Calculated properties

[DFT-HSE06] alpha-alumina, Ir(i) defect, M_tot = 0 μ_B at q = -1, M_tot = 1 μ_B at q = -2 (remark: the same atoms are lower as another defect; one vibration describes it poorly; such barriers missed their lab check, and real ones can be far lower): classical capture barrier from the configuration-coordinate curves (electron capture at charge -1) = 0.55 eV
[DFT-HSE06] monoclinic hafnium oxide (space group P21/c), H(i)–La(Hf) complex, spin state with total moment 1 μB for defect charge +1 and 0 μB for defect charge 0, metastable form of the defect at charge 0 (remark: such barriers missed their lab check, and real ones can be far lower): classical capture barrier from the configuration-coordinate curves (electron capture at charge +1) = 1.57 eV
[DD-r²SCAN] monoclinic gallium oxide, Cu(Ga) defect, Ga site in a shell of 6 O, mean radius 2.00 Å, charge states +1 and 0 with net moments of 3 μB and 2 μB respectively (remark: the carrier changes its orbital on the way; from an extrapolated curve; such barriers missed their lab check, and real ones can be far lower): classical capture barrier from the configuration-coordinate curves (electron capture at charge +1) = 1.86 eV
[DFT-HSE06] diamond cubic Si (space group Fd-3m), Al on Si's site next to Au on Si's site, net spin 2 μB at charge 0 and 1 μB at charge -1 (remark: the spin is unsure; from an extrapolated curve; such barriers missed their lab check, and real ones can be far lower): classical capture barrier from the configuration-coordinate curves (electron capture at charge 0) = 0.33 eV, classical capture barrier from the configuration-coordinate curves (hole capture at charge -1) = 0.38 eV
[DFT-r2SCAN] IGZO (InGaZnO4) (space group P2/m), v(O)–Sn(In) complex, cation-ordered model, In site with 6 nearest-neighbour O averaging 2.19 Å, O site with 1 Ga and 3 In nearest neighbours averaging 2.15 Å, net spin moment 0 μB for charge +3 and 1 μB for charge +2, metastable structure for charge +2 (remark: one charge is never the lowest (negative U); the pair isn't bound at some charges; one vibration describes it poorly; such barriers missed their lab check, and real ones can be far lower): classical capture barrier from the configuration-coordinate curves (hole capture at charge +2) = 0.12 eV
[HISS] cubic gallium arsenide, v(As)–Si(Ga) complex, spin state with total moment 0 μB for defect charge +2 and 1 μB for defect charge +1, metastable form of the defect at charge +2 (remark: one charge is never the lowest (negative U); the pair isn't bound at some charges; one vibration describes it poorly; such barriers missed their lab check, and real ones can be far lower): classical capture barrier from the configuration-coordinate curves (hole capture at charge +1) = 0.03 eV
[DFT-r2SCAN] wurtzite aluminum nitride (space group P63mc), N(Al) defect, spin state with total moment 1 μB for defect charge -3 and 0 μB for defect charge -4, metastable form of the defect at charge -3 (remark: an unsure charge correction; one vibration describes it poorly; such barriers missed their lab check, and real ones can be far lower): classical capture barrier from the configuration-coordinate curves (electron capture at charge -3) = 0.36 eV, Marcus capture barrier (electron capture at charge -3) = 0.17 eV, Marcus capture barrier (hole capture at charge -4) = 2.11 eV
[DFT-r2SCAN] beta-silicon nitride (space group P63/m), v(N) defect, N site in a shell of 3 Si, mean radius 1.73 Å, charge states +1 and 0 with net moments of 0 μB and 1 μB respectively (remark: the carrier changes its orbital on the way; from an extrapolated curve; such barriers missed their lab check, and real ones can be far lower): classical capture barrier from the configuration-coordinate curves (electron capture at charge +1) = 0.61 eV